Simulation summary

formula & case & method & remark & quadrupole coupling C_Q of ¹⁷O [MHz] \\
\hline
a-InGaO (In:Ga = 1:2) & O atom (bonded to 3 In and 1 Ga; to 2 In and 1 Ga without the defect; 2.89 Å from the defect) at interstitial H (charge -1; as a hydroxyl; nearest metals In at 2.5 Å, In at 2.5 Å, Ga at 2.5 Å, Ga at 2.6 Å and In at 2.6 Å) & HSE06 on r2SCAN geometries & such values missed their lab check; a learned potential made the glass; metals trap two of the electrons, and in HSE06 such forms are almost never as stable as charge +1 & 3.05 \\
amorphous Ga2O3 & O atom (bonded to 3 Ga; 2.59 Å from the defect) at interstitial H (charge -1; as H on metal; nearest metals Ga at 1.5 Å, Ga at 2.4 Å, Ga at 3.1 Å, Ga at 3.2 Å and Ga at 3.3 Å) & LAK on r2SCAN geometries & such values missed their lab check; a learned potential made the glass; usually not the lowest form at this charge & 5.06 \\